Compound  Space group  System  Theory  Remark  Result
gaseous InH3(PH3)  -  -  PBE0-D3(BJ)  -  molecular dipole moment 3.69 D; E(HOMO) -7.59 eV; theoretical E<sub>gap</sub> (HOMO-LUMO) 6.80 eV; zero-point vibrational energy 114.8 kJ mol⁻¹; standard molar entropy at 298 K 325 J/(mol K); harmonic wavenumber of the most intense infrared absorption 598 cm^-1
Al-terminated θ-CuAl2(110) / about 10 Å of melt-quenched TiN / Al-terminated θ-CuAl2(110) junction  -  arithmetic mean of 3 small samples, bottom-up order, close-packed directions of the two crystals parallel  DFT-r2SCAN  this method missed its lab check; a learned potential made the glass  rigid work of separation at the weakest rigid cut 2.34 J/m^2; relaxed separation work at the cut weakest under rigid separation 1.82 J/m^2
tantalum mononitride  P-6m2, no. 187  WC prototype, [0001] compression, all other stresses zero  DFT-r2SCAN  -  effective elastic modulus of the slowest sound wave at a compressive strain of 16% 141.5 GPa; effective elastic modulus of the slowest sound wave at a compressive strain of 20% 19.1 GPa
a-SiO<sub>2</sub> (F coverage: 4.1 nm⁻²)  -  inhibitor layer of aniline (bound by aniline + F* → C6H6N* + HF), surface cell area 1.45 nm²  optB88-vdW//r2SCAN+rVV10  r2SCAN+rVV10 missed its lab check on layers' densities and losses; one patch of a glass that a learned potential made; the slab has a lower form; this layer may not form  mean reaction energy of the molecules added between 0 and 0.7 per nm² 0.48 eV; mean reaction energy of the molecules added between 0.7 and 1.4 per nm² 0.14 eV; mean reaction energy of the molecules added between 1.4 and 2.1 per nm² 0.31 eV; mean reaction energy of the molecules added between 2.1 and 2.8 per nm² 0.41 eV